DFT results

r²SCAN+SOC predicts that a (100)-oriented NbVO4 surface (#35) (6.6 Å film) has a calculated band gap of 0.0 eV. GAM gives a (0001)-oriented NiSe surface (#176) (5.6 Å film) a calculated band gap of 0.0 eV. HSE06 gives Mo4W3Nb2 (#164) a calculated band gap of 0.0 eV. AM05 predicts that Mo2FeRbO8 (#147) (remark: not the ground state) has a calculated band gap of 0.8 eV. v2-sregTM predicts that a (110)-oriented Sn5Te6 surface (#12) (18.6 Å film) has a calculated band gap of 0.0 eV. HSE06 gives GaNi3Mn (#15) a calculated band gap of 0.0 eV. GGA-PBEsol predicts that a (110)-oriented ordered LaP0.2Sb0.8 surface (#139) (12.7 Å film) has a calculated band gap of 0.0 eV. HSE12s gives Cd2Cu4Si2Te5S3 (#1) a calculated band gap of 1.3 eV.